First-principles data

With SevenNet-0 (machine-learned potential), we obtain for Hf substituting for Ta in KGeTaS5 in P-1 (1 in 6) a substitution energy E<sub>sub</sub> of -1.12 eV.